First-principles data

With PBEsol+DMFT, we obtain for orthorhombic Rh3VLa2As4 [C222, no. 21] a largest lasting moment of a d shell in the paramagnet of 1.773 μB and a largest instantaneous moment of a d shell of 2.527 μB.
Calculations on Rh2Co3 [R-3m] with PBEsol+DMFT yield a largest lasting moment of a d shell in the paramagnet of 0.913 μB, a largest instantaneous moment of a d shell of 1.702 μB and a mass enhancement of the quasiparticles of 2.186.
With PBEsol+DMFT, we obtain for In substituting for Al (next to 6 Al and 8 Fe) in Fe2NiAl3 [P4/mmm] (1 in 12) a largest lasting moment of a d shell in the paramagnet of 0.491 μB and a largest instantaneous moment of a d shell of 1.698 μB.
With PBEsol+DMFT, we obtain for rhombohedral CuPt2Co4 [R-3m, no. 166] a largest lasting moment of a d shell in the paramagnet of 1.326 μB, a largest instantaneous moment of a d shell of 1.777 μB and a mass enhancement of the quasiparticles of 3.389.
With PBEsol+DMFT, we obtain for a (100) film of Co3Si (about 8 Å thick, with Rh for the outermost Co) a largest lasting moment of a d shell in the paramagnet of 0.491 μB, a largest instantaneous moment of a d shell of 1.483 μB and a mass enhancement of the quasiparticles of 1.521.
Calculations on a (100) slab of tetragonal Rh2CaSi2 [I4/mmm, no. 139] (4.0 Å thin film) with PBEsol+DMFT yield a largest lasting moment of a d shell in the paramagnet of 0.041 μB, a largest instantaneous moment of a d shell of 1.092 μB and a mass enhancement of the quasiparticles of 1.050.
Calculations on tetragonal Ni2Ba3O6 [I4/mmm, no. 139] with PBEsol+DMFT yield a largest lasting moment of a d shell in the paramagnet of 0.914 μB, a largest instantaneous moment of a d shell of 1.470 μB and a mass enhancement of the quasiparticles of 2.711.
Calculations on TiV3C2P2 [P3m1] with PBEsol+DMFT yield a largest lasting moment of a d shell in the paramagnet of 0.097 μB, a largest instantaneous moment of a d shell of 1.770 μB and a mass enhancement of the quasiparticles of 1.171.